* Ba₂TiRuO₆ (P4/mmm, No. 123), substitutional phosphorus impurity at the oxygen site (next to 2 Ru), site fraction 1/18: HSE06 density of states within about 0.4 eV of the Fermi level 0.141 states/eV per atom
* (110) MgScZnIn surface (F4̄3m, No. 216), 12.0 Å slab: r²SCAN+SOC (remark: doubtful) density of states within about 0.2 eV of the Fermi level 0.441 states/eV per atom